DFT results

When the 11 O atoms (those within 4 Å of the defect) at an O vacancy (charge 0; the missing O was bonded to 1 In and 2 Ga; nearest metals Ga at 1.5 Å, In at 1.9 Å, Ga at 2.7 Å, Zn at 3.2 Å and Zn at 3.3 Å) in low-density a-InGaZnO4 model with ρ = 4.75 g·cm⁻³ is calculated with DFT (r2SCAN) (remark: not checked against measurements; a learned potential made the glass), the mean initial-state ΔE_B(O 1s) relative to the same atoms with no defect is -0.10 eV.
When the 12 non-hydroxyl O atoms (those within 4 Å of the defect) at interstitial H (charge +1; as a hydroxyl; nearest metals Ga at 2.3 Å, Zn at 2.5 Å, Ga at 2.5 Å, Ga at 2.5 Å and Zn at 2.8 Å) in amorphous In-Ga-Zn-O (In:Ga:Zn = 1:4:1) is calculated with DFT (r2SCAN) (remark: not checked against measurements; a learned potential made the glass; without the cell's charged background, about 0.2 eV higher per unit of positive charge), the mean initial-state ΔE_B(O 1s) relative to the same atoms with no defect is 0.10 eV.